Simulation summary

At the r²SCAN+rVV10 level, Cs$_{2}$Se (cesium selenide) (space group Fdd2, No. 43) shows a volume of 46.0 Å³ per atom. According to DFT-r2SCAN, Tl$_{2}$Cu$_{5}$Cm$_{3}$S$_{8}$ (space group Cm, No. 8) has a volume of 21.1 Å³ per atom.